Simulation summary

the product complex of the gas-phase ligand exchange Nb((CH3)3CN)(N(CH3)2)3 + Al(CH3)2Cl → Nb((CH3)3CN)(N(CH3)2)2Cl + Al(N(CH3)2)(CH3)2, singlet by r²SCAN-D4//ωB97X-D3(BJ) (remark: not checked against measurements) → relative enthalpy ΔH at 298 K (isolated reactants taken as zero) -191.7 kJ/mol
reactant complex (RC) of the protolysis TaF5(g) + CH3CH2OH(g) → Ta(CH3CH2O)F4(g) + HF(g), total electron spin 0 by r²SCAN-D4//ωB97X-D3(BJ) (remark: not checked against measurements) → relative enthalpy ΔH at 298 K (isolated reactants taken as zero) -108.1 kJ/mol
product complex for the gas-phase ligand-exchange reaction GaH2F + AlH3 → GaH3 + AlH2F, total electron spin 0 by PBE0-D3(BJ)//ωB97X-D3(BJ) (remark: not checked against measurements) → relative enthalpy ΔH at 298 K (isolated reactants taken as zero) -206.8 kJ/mol
an intermediate of the gas-phase ligand exchange MoH(O)2Cl + BH3 → MoH2(O)2 + BH2Cl, singlet, whose only reacting bonds are the old Mo-Cl and the new Mo-H, off the path by ωB97M-V//ωB97X-D3(BJ) (remark: not checked against measurements) → relative enthalpy ΔH at 298 K (isolated reactants taken as zero) -157.8 kJ/mol
reactant complex of the gas-phase oxidative addition Cu(hfac) + HCl → CuH(hfac)Cl, singlet; hfac: hexafluoroacetylacetonate by PBE0-D3(BJ)//ωB97X-D3(BJ) (remark: not checked against measurements) → relative enthalpy ΔH at 298 K (isolated reactants taken as zero) -62.4 kJ/mol
the reactant complex of the gas-phase abstraction Sc(MeCp)3 + CH3 → Sc(cyclo[C(CH2)CHCHCHCH])(MeCp)2 + CH4, doublet by r²SCAN-D4//ωB97X-D3(BJ) (remark: not checked against measurements) → relative enthalpy ΔH at 298 K (isolated reactants taken as zero) -10.0 kJ/mol
the reactant complex of the gas-phase abstraction Mo((CH3)3CN)2Cl2 + SiCl3 → Mo((CH3)3CN)2Cl + SiCl4, doublet by PBE0-D3(BJ)//ωB97X-D3(BJ) (remark: not checked against measurements) → relative enthalpy ΔH at 298 K (isolated reactants taken as zero) -39.4 kJ/mol
precursor complex for gas-phase protolysis, WO2Cl2 + (CH3)3CNH2 → WO2((CH3)3CNH)Cl + HCl, total electron spin 0 by r²SCAN-D4//ωB97X-D3(BJ) (remark: not checked against measurements) → relative enthalpy ΔH at 298 K (isolated reactants taken as zero) -93.4 kJ/mol
an intermediate of the gas-phase ligand exchange MoO2(acac)2 + BH3 → MoH(O)2(acac) + BH2OC(CH3)(CHC(CH3)(O)), singlet, with both the old and the new bonds; acac: acetylacetonate by PW6B95-D3(BJ)//ωB97X-D3(BJ) (remark: not checked against measurements) → relative enthalpy ΔH at 298 K (isolated reactants taken as zero) -50.4 kJ/mol
reactant complex (RC) of the protolysis Zr(CH3O)Cl3(g) + CH3OH(g) → Zr(CH3O)2Cl2(g) + HCl(g), total electron spin 0 by ωB97M-V//ωB97X-D3(BJ) (remark: not checked against measurements) → relative enthalpy ΔH at 298 K (isolated reactants taken as zero) -80.4 kJ/mol
product complex of the gas-phase protolysis NbCp(CO)4 + HCl → NbCl(CO)4 + CpH, total electron spin 0 by ωB97M-V//ωB97X-D3(BJ) (remark: not checked against measurements) → relative enthalpy ΔH at 298 K (isolated reactants taken as zero) 63.6 kJ/mol
reactant complex of the gas-phase ligand exchange Sb(N(CH3)2)3 + BH3 → SbH(N(CH3)2)2 + BH2N(CH3)2, total electron spin 0 by PBE0-D3(BJ)//ωB97X-D3(BJ) (remark: not checked against measurements) → relative enthalpy ΔH at 298 K (isolated reactants taken as zero) -163.6 kJ/mol
pre-reactive complex for gas-phase ligand exchange between ReCl5 and SiH2Cl2 to form ReHCl4 and SiHCl3, S = 1 by PW6B95-D3(BJ)//ωB97X-D3(BJ) (remark: not checked against measurements; strong spin-orbit coupling is left out) → relative enthalpy ΔH at 298 K (isolated reactants taken as zero) -12.8 kJ/mol
reactant complex of the gas-phase protolysis Nb((CH3)3CN)(N(CH3)2)3 + CH3CH(CH3)OH → Nb(CH3CH(CH3)O)((CH3)3CN)(N(CH3)2)2 + HN(CH3)2, total electron spin 0 by r²SCAN-D4//ωB97X-D3(BJ) (remark: not checked against measurements) → relative enthalpy ΔH at 298 K (isolated reactants taken as zero) -33.6 kJ/mol
product complex of the gas-phase ligand exchange CoCl2 + Al(N(CH3)2)3 → Co(N(CH3)2)Cl + Al(N(CH3)2)2Cl, quartet spin state by r²SCAN-D4//ωB97X-D3(BJ) (remark: not checked against measurements) → relative enthalpy ΔH at 298 K (isolated reactants taken as zero) -240.8 kJ/mol
reactant complex (RC) of the protolysis Al(CH3)(NH2)Cl(g) + NH3(g) → Al(NH2)2Cl(g) + CH4(g), total electron spin 0 by ωB97M-V//ωB97X-D3(BJ) (remark: not checked against measurements) → relative enthalpy ΔH at 298 K (isolated reactants taken as zero) -103.2 kJ/mol
reactant complex of the gas-phase protolysis Ir(MeCp)(chd) + HBr → Ir(chd)Br + MeCpH, singlet; MeCpH: 1-methylcyclopentadiene, chd: 1,3-cyclohexadiene by PBE0-D3(BJ)//ωB97X-D3(BJ) (remark: not checked against measurements) → relative enthalpy ΔH at 298 K (isolated reactants taken as zero) -30.1 kJ/mol
reactant complex of the gas-phase oxidative addition Ir(hfac)(CO) + CH3CH2I → Ir(C2H5)(hfac)I(CO), singlet; hfac: hexafluoroacetylacetonate by PBE0-D3(BJ)//ωB97X-D3(BJ) (remark: not checked against measurements) → relative enthalpy ΔH at 298 K (isolated reactants taken as zero) -171.1 kJ/mol
product complex of the gas-phase abstraction Cu(dmap)2 + OH → Cu(CH3N(CH2)CH2CH(CH3)O)(dmap) + H2O, singlet; dmap: 1-dimethylamino-2-propoxide by PW6B95-D3(BJ)//ωB97X-D3(BJ) (remark: not checked against measurements) → relative enthalpy ΔH at 298 K (isolated reactants taken as zero) -213.9 kJ/mol
entrance-channel complex of the gas-phase WF6 + GeH3 → WF5 + GeH3F abstraction, S = 1/2 by ωB97M-V//ωB97X-D3(BJ) (remark: not checked against measurements; strong spin-orbit coupling is left out) → relative enthalpy ΔH at 298 K (isolated reactants taken as zero) -0.8 kJ/mol
the reactant complex of the gas-phase protolysis WBr4F + HF → WBr3F2 + HBr, doublet by r²SCAN-D4//ωB97X-D3(BJ) (remark: not checked against measurements; strong spin-orbit coupling is left out) → relative enthalpy ΔH at 298 K (isolated reactants taken as zero) -28.6 kJ/mol
the reactant complex of the gas-phase reaction Mo(CO)5 + Si(OH)3(Si(OH)3) → Mo(Si(OH)3)2(CO)5, singlet; second reactant: a molecular model of an oxygen vacancy, which is an Si-Si bond; surface modeled: silica by PW6B95-D3(BJ)//ωB97X-D3(BJ) (remark: not checked against measurements) → relative enthalpy ΔH at 298 K (isolated reactants taken as zero) -97.0 kJ/mol
the reactant complex of the gas-phase abstraction Ti(CH3)2Cp2 + H → Ti(CH2)(CH3)Cp2 + H2, doublet by PBE0-D3(BJ)//ωB97X-D3(BJ) (remark: not checked against measurements) → relative enthalpy ΔH at 298 K (isolated reactants taken as zero) -1.7 kJ/mol
pre-reaction complex of the gas-phase insertion InF3 + SiHCl → In(SiHClF)F2, total electron spin 0 by r²SCAN-D4//ωB97X-D3(BJ) (remark: not checked against measurements) → relative enthalpy ΔH at 298 K (isolated reactants taken as zero) -172.2 kJ/mol